Simulation summary

[BEEF-vdW] (101)-oriented Cu₄Ag₅ surface [I4/mmm, no. 139], 11.3 Å film (remark: doubtful: it includes the strain energy of another functional's geometry): E_surf = 1.00 J m⁻²
[LAK] (100)-oriented Sn₄PbSe₅ surface [C2/m, no. 12], 18.3 Å film (remark: doubtful: it includes the strain energy of another functional's geometry): E_surf = 0.07 J m⁻²
[r2SCAN+rVV10] (101̄0)-oriented Co₅Mo surface [P6̄2m, no. 189], 11.3 Å film (remark: doubtful): E_surf = 3.00 J m⁻²
[optB88-vdW] (110)-oriented ordered Ta₀.₅Nb₀.₅Mo surface [P4/mmm, no. 123], 9.0 Å film (remark: doubtful: it includes the strain energy of another functional's geometry): E_surf = 2.75 J m⁻²
[DFT-r2SCAN] (100)-oriented Al₃Zr₂ surface [Fdd2, no. 43], 9.6 Å film: E_surf = 1.87 J m⁻²
[PET-OMat-S (machine-learned potential)] (110)-oriented Cr₃Ca₂O₈ surface [C2/m, no. 12], 15.3 Å film: E_surf = 0.75 J m⁻²
[WC] (110)-oriented AlZnCa₄ surface [P4/mmm, no. 123], 7.8 Å film (remark: doubtful: it includes the strain energy of another functional's geometry): E_surf = 0.68 J m⁻²
[DFT-HSE06] AgBO2 [C2/c], (001) surface, 3.8 Å film: E_surf = 0.44 J m⁻²
[DFT-HSE06] (101)-oriented Al₄AuSc₅ surface [P4/mmm, no. 123], 9.9 Å film (remark: doubtful: it includes the strain energy of another functional's geometry): E_surf = 1.57 J m⁻²
[MS1] (100)-oriented La₇Sr surface [Immm, no. 71], 9.2 Å film (remark: doubtful: it includes the strain energy of another functional's geometry): E_surf = 0.72 J m⁻²
[DFT-HSE06] (100)-oriented Cd₄PbTe₅ surface [Imm2, no. 44], 6.9 Å film: E_surf = 0.21 J m⁻²
[SevenNet-l3i5 (machine-learned potential)] (100)-oriented ScYSi surface [I4/mmm, no. 139], 4.2 Å film: E_surf = 0.98 J m⁻²
[DFT-r2SCAN] (101̄0)-oriented Ca₃N₂ surface [R3̄c, no. 167], 7.1 Å film: E_surf = 0.92 J m⁻²
[r2SCAN+SOC] (101̄0)-oriented Mo₄W₂Nb₃ surface [P3̄m1, no. 164], 3.9 Å film (remark: doubtful: it includes the strain energy of another functional's geometry): E_surf = 3.14 J m⁻²
[DFT-PBEsol] (001)-oriented trirutile-type Li₂GeF₆ surface, 8.8 Å film: E_surf = 0.29 J m⁻²
[DFT-PBEsol] (110)-oriented ZnRuMnV surface [F4̄3m, no. 216], 4.2 Å film (remark: doubtful): E_surf = 2.22 J m⁻²
[r2SCAN+rVV10] Na2PdH6 [Fm-3m], (111) surface, 8.3 Å film: E_surf = 0.29 J m⁻²
[r2SCAN+SOC] Zr2ZnAl [I4/mmm], (100) surface, 6.4 Å film: E_surf = 1.66 J m⁻²
[DFT-r2SCAN] (100)-oriented GaIn₂Te₂Se surface [Imm2, no. 44], 4.2 Å film: E_surf = 0.28 J m⁻²
[DFT-HSE06] (100)-oriented Ta₂Si surface [Pnma, no. 62], 16.8 Å film (remark: doubtful: it includes the strain energy of another functional's geometry): E_surf = 3.53 J m⁻²
[DFT-r2SCAN] (101)-oriented Sn₂Nb surface [I4/mcm, no. 140], 6.5 Å film (remark: doubtful: the cells may differ in a second way, such as a distortion that only some of them made, so their differences needn't come from the stated change): E_surf = 1.00 J m⁻²
[r2SCAN+SOC] (100)-oriented In₄SbTe₃ surface [I4/mmm, no. 139], 15.3 Å film (remark: doubtful: it includes the strain energy of another functional's geometry): E_surf = 0.26 J m⁻²
[DFT-HSE06] (010)-oriented ordered In₀.₈Al₀.₂P₀.₄As₀.₆ surface [Cm, no. 8], 8.4 Å film: E_surf = 0.62 J m⁻²
[DFT-r2SCAN] SrMg2InSn [I4mm], (100) surface, 7.0 Å film: E_surf = 0.86 J m⁻²
[DFT-HSE06] (010)-oriented ordered Ga₀.₆Al₀.₄P₀.₈Sb₀.₂ surface [Imm2, no. 44], 7.9 Å film: E_surf = 0.78 J m⁻²
[DFT-r2SCAN] Al2PAs [R-3m], (11-20) surface, 3.6 Å film: E_surf = 0.50 J m⁻²
[BLYP] (100)-oriented Ni₂LaSbN surface [Cmcm, no. 63], 5.6 Å film: E_surf = 1.10 J m⁻²
[DFT-PBEsol] (101̄0)-oriented Ir₃VCa₂ surface [P6₃/mmc, no. 194], 4.7 Å film: E_surf = 1.65 J m⁻²
[PET-MAD-S 1.6 (machine-learned potential)] YAu2Ga2 [I4/mmm], (100) surface, 6.0 Å film: E_surf = 1.23 J m⁻²
[PET-OMAD-S (machine-learned potential)] (010)-oriented Pd₅Se₄ surface [P2₁/c, no. 14], 4.6 Å film: E_surf = 0.78 J m⁻²
[DFT-r2SCAN] (100)-oriented NbSrNO₂ surface [I4cm, no. 108], 5.5 Å film: E_surf = 1.12 J m⁻²
[r2SCAN+SOC] (110)-oriented AgBaAsTe₃ surface [P2₁/m, no. 11], 3.9 Å film (remark: doubtful: it includes the strain energy of another functional's geometry): E_surf = 0.32 J m⁻²